First-principles data

We ran B3LYP-D4/C-PCM on the second intermediate in the aqueous cleavage of the Si-O bond of Si(OH)3-OGe(OH)3 (a cluster model of SiGe's oxide) by acid hydrolysis with H3O⁺ (3 further explicit waters, etchant at 1 mol/L, associative path; at this point: adduct) and found that its Si–O(leaving group) distance is 1.954 angstrom.